ZnInGaO4 (R3m), interstitial Fe, ordered model, charge +3, 5 unpaired electrons, no free-carrier scattering, 1e20 defects/cm³ / r2SCAN + T-matrix and Boltzmann transport (remark: this method missed its lab check on dopants that give free carriers; the defect's scattering is probably a little low; leaves out scattering by the defect's spin or reorientation; the real, disordered material conducts heat much less well) / mean defect-induced phonon scattering rate at 1.5 THz 9.3 ns⁻¹
ZnO (zinc(II) oxide), rhodium-on-zinc substitution (Rh_Zn), neutral charge state, spin moment 3 μB, defect density 1×10²⁰ cm⁻³ / PBEsol (partly with r2SCAN force constants) + T-matrix and Boltzmann transport (remark: the same calculation in r2SCAN missed its lab check; leaves out scattering by the defect's spin or reorientation; the longest shear waves are probably too slow) / mean defect-induced phonon scattering rate at 0.5 THz 0.16 ns⁻¹ / mean defect-induced phonon scattering rate at 1 THz 9.4 ns⁻¹
3C-carborundum, tungsten-on-silicon substitution (W_Si), charge state +1, 1 unpaired electron, free-carrier scattering neglected, defect concentration 1 × 10²⁰ cm⁻³ / HSE06 (partly with r2SCAN force constants) + T-matrix and Boltzmann transport (remark: the same calculation in r2SCAN missed its lab check on dopants that give free carriers; the defect's scattering is probably a little low; leaves out scattering by the defect's spin or reorientation; from a small supercell, whose images affect the defect strongly; the force constants are rough) / mean defect-induced phonon scattering rate at 2 THz 4.7 ns⁻¹ / mean defect-induced phonon scattering rate at 3 THz 210 ns⁻¹ / mean defect-induced phonon scattering rate at 4 THz 380 ns⁻¹ / mean defect-induced phonon scattering rate at 6 THz 160 ns⁻¹ / mean defect-induced phonon scattering rate at 8 THz 110 ns⁻¹ / mean defect-induced phonon scattering rate at 12 THz 92 ns⁻¹
InAs (indium(III) arsenide), aluminum in an interstitial position (Alᵢ), q = +3, defect density 1×10²⁰ cm⁻³, without phonon-carrier scattering / PBEsol (partly with r2SCAN force constants) + T-matrix and Boltzmann transport (remark: the same calculation in r2SCAN missed its lab check on dopants that give free carriers; the defect's scattering is probably a little low; the host's gap nearly or wholly closes in this functional) / mean defect-induced phonon scattering rate at 0.5 THz 0.064 ns⁻¹ / mean defect-induced phonon scattering rate at 1 THz 11 ns⁻¹ / mean defect-induced phonon scattering rate at 1.5 THz 79 ns⁻¹ / mean defect-induced phonon scattering rate at 2 THz 63 ns⁻¹
zinc-blende Ge₀.₅Si₀.₅, platinum in an interstitial position (Ptᵢ), ordered host, 1×10²⁰ defects per cm³ in charge state 0 / HSE06 (partly with r2SCAN force constants) + T-matrix and Boltzmann transport (remark: the same calculation in r2SCAN missed its lab check; from a small supercell, whose images affect the defect strongly; the real, disordered material conducts heat much less well; rough, as an atom is too loosely held to be harmonic) / mean defect-induced phonon scattering rate at 0.5 THz 0.096 ns⁻¹ / mean defect-induced phonon scattering rate at 1 THz 140 ns⁻¹ / mean defect-induced phonon scattering rate at 1.5 THz 41 ns⁻¹ / mean defect-induced phonon scattering rate at 2 THz 170 ns⁻¹ / mean defect-induced phonon scattering rate at 3 THz 85 ns⁻¹ / mean defect-induced phonon scattering rate at 4 THz 110 ns⁻¹
C (carbon) (Fd3̄m), substitutional bismuth dopant (Bi_C), uncharged, spin moment 1 μB per defect, 1e20 defects per cm³ / r2SCAN + T-matrix and Boltzmann transport (remark: this method missed its lab check; leaves out scattering by the defect's spin or reorientation) / mean defect-induced phonon scattering rate at 4 THz 1800 ns⁻¹ / mean defect-induced phonon scattering rate at 6 THz 52 ns⁻¹ / mean defect-induced phonon scattering rate at 8 THz 49 ns⁻¹ / mean defect-induced phonon scattering rate at 12 THz 86 ns⁻¹ / mean defect-induced phonon scattering rate at 16 THz 130 ns⁻¹ / mean defect-induced phonon scattering rate at 24 THz 130 ns⁻¹